Simulation summary

According to HSE06 on r2SCAN geometries, InGaZnO₄:Y (R3m, 11.1% substitution on the Zn site, [Y] = 1.4×10²¹ cm⁻³) (gallium and zinc occupying different crystal layers, neutral dopant superlattice, r2SCAN cell parameters of the undoped host, SOC excluded) (remark: not checked against measurements) has a Fermi level above the conduction band edge (undoped host with as many electrons in rigid bands) of 1.329 eV and a density of states at the Fermi level (undoped host with as many electrons in rigid bands) of 2e+21 per eV per cm³.

At the TASK on r2SCAN geometries level, hexagonal wurtzite CdS (P6₃mc) containing 5.5×10²⁰ Cl per cm³ on S sites, 2.78% of them (ordered neutral dopants, r2SCAN+rVV10 lattice parameters of the pristine host, spin-orbit coupling neglected) (remark: not checked against measurements) shows a Fermi level above the conduction band edge of 0.811 eV.

At the r²SCAN level, tantalum-doped In₂O₃ (Ia-3) containing 4.8×10²⁰ cm⁻³ of substitutional Ta_In (1.56% of that sublattice) (ordered array of neutral impurities, 6 nearest-neighbor O, pure host's r2SCAN lattice, local symmetry 2, spin-orbit coupling neglected) (remark: not checked against measurements; another form is close in energy, and other methods may prefer it) shows a Fermi level above the conduction band edge (undoped host with as many electrons in rigid bands) of 1.207 eV and a density of states at the Fermi level (undoped host with as many electrons in rigid bands) of 1.6e+21 per eV per cm³.

At the HSE06 on r2SCAN geometries level, GaP (F-43m) with Te replacing 3.12% of the P atoms (7.7×10²⁰ cm⁻³) (neutral dopants in a periodic supercell, undoped r2SCAN lattice parameters, without SOC) (remark: not checked against measurements) shows a Fermi level above the conduction band edge (undoped host with as many electrons in rigid bands) of 0.228 eV and a density of states at the Fermi level (undoped host with as many electrons in rigid bands) of 5.3e+21 per eV per cm³.

At the LAK on r2SCAN geometries level, InSb (F-43m) with S replacing 1.56% of the Sb atoms (2.3×10²⁰ cm⁻³) (ordered neutral dopants, r2SCAN+rVV10 lattice parameters of the pristine host, spin-orbit coupling neglected) (remark: not checked against measurements; the band is ill-defined at some k-points; the Fermi level is uncertain; the sampled k-points may miss some valleys) shows a Fermi level above the conduction band edge of 0.852 eV.

According to r²SCAN, O-substituted cubic BN (F-43m) ([O] = 5.3×10²¹ cm⁻³, 6.25% of N sites) (neutral dopants in a periodic supercell, undoped r2SCAN lattice parameters, without SOC) (remark: not checked against measurements; the Fermi level is uncertain) has a Fermi level above the conduction band edge of 0.766 eV.

According to r²SCAN, Zn₂SnO₄ (P₄₁₂₂) with 1.56% of the O atoms replaced by H (7.7×10²⁰ cm⁻³) (periodic array of neutral dopants, site beside 3 Zn and 1 Sn, at the undoped r2SCAN lattice, site symmetry 1, no SOC) (remark: not checked against measurements) has a Fermi level above the conduction band edge (undoped host with as many electrons in jellium) of 0.969 eV.

At the TASK on r2SCAN geometries level, F-doped MgZnO₂ (Pmc2₁), 3.12% F_O, 1.3×10²¹ cm⁻³ (ordered alloy, periodic array of neutral dopants, site beside 2 Mg and 2 Zn, at the undoped r2SCAN lattice, site symmetry m, no spin-orbit coupling) (remark: not checked against measurements; another form is close in energy, and other methods may prefer it) shows a Fermi level above the conduction band edge (undoped host with as many electrons in rigid bands) of 1.021 eV and a density of states at the Fermi level (undoped host with as many electrons in rigid bands) of 2.3e+21 per eV per cm³.

According to HSE06 on r2SCAN geometries, cubic ZnS (F-43m) with a 3.12% Cl fraction on the S sublattice (8.0×10²⁰ cm⁻³) (neutral dopants in a periodic supercell, undoped r2SCAN lattice parameters, without SOC) (remark: not checked against measurements; the sampled k-points may miss some valleys) has a Fermi level above the conduction band edge (undoped host with as many electrons in jellium) of 1.058 eV.

At the LAK on r2SCAN geometries level, MgZnO2 (Pmc21) with Ce on 3.12% of the Mg sites (6.6×10²⁰ cm⁻³) (ordered alloy, periodic array of neutral dopants, at the undoped r2SCAN lattice, no spin-orbit coupling) (remark: not checked against measurements) shows a Fermi level above the conduction band edge (undoped host with as many electrons in rigid bands) of 0.740 eV and a density of states at the Fermi level (undoped host with as many electrons in rigid bands) of 1.6e+21 per eV per cm³.

According to LAK on r2SCAN geometries, F-43m GaP with [Sn_Ga] = 1.5×10²¹ cm⁻³ (6.25% of Ga sites) (neutral dopants in a periodic supercell, undoped r2SCAN lattice parameters, without SOC) (remark: not checked against measurements; the sampled k-points may miss some valleys) has a Fermi level above the conduction band edge (undoped host with as many electrons in jellium) of 0.306 eV.

According to HSE06 on r2SCAN geometries, zinc-blende SiC (3C, F-43m) with 3.12% S substitution on the C sublattice (1.5×10²¹ dopants/cm³) (neutral dopants in a periodic supercell, undoped r2SCAN lattice parameters, without SOC) (remark: not checked against measurements) has a Fermi level above the conduction band edge (undoped host with as many electrons in rigid bands) of 0.983 eV and a density of states at the Fermi level (undoped host with as many electrons in rigid bands) of 5.4e+21 per eV per cm³.